First-principles data

Formula	Case	Functional	Remark	Electron affinity [eV]
BSb	sheet	LDA	-	4.4
Br4 Hg1 Zn1	2D form	GGA-PBE	-	4.6
S1 Se5 Sn3	2D form	GGA-PBE	doubtful	5.2
Ge1 O2 Sn1	2D form	r²SCAN+rVV10	doubtful	2.7
Cu2 S4 W1	2D form	GGA-PBEsol	-	4.1
S6 Sn1 Ti1 Zr1	2D form, at the lattice parameters of ZrTiSnSe6	r²SCAN+rVV10	-	5.8
ZrSn2S6	sheet, on the lattice of TiSn2S6	LDA	-	5.9
Be1 C1 Se1 Si1	2D form, at the lattice parameters of BeSiCTe	PBE+D3(BJ)	doubtful	4.0
Pt2 Se6 Sn1	2D form, under an in-plane biaxial strain of +2%	GGA-PBEsol	-	4.5
In3GaSe3S	sheet, +1.2% biaxial strain in its plane	revPBE+D3(BJ)	-	4.2
Ge2 S1 Se3 Sn2	2D form, under an in-plane biaxial strain of -0.5%	HSEsol	doubtful	3.2
Pb1 Se1	2D form	GGA-PBE	-	3.2
SnSe	sheet	GGA-PBE	doubtful: the cell's symmetry or starting geometry may have kept it from a lower structure	3.5
GeTe	sheet	GGA-PBEsol	-	3.5
Mo1 Se1 Te1	2D form	GGA-PBEsol	doubtful	4.3
In2 S4 Zn1	2D form, under an in-plane biaxial strain of -1.2%	HSE06+D3(BJ)	doubtful	4.0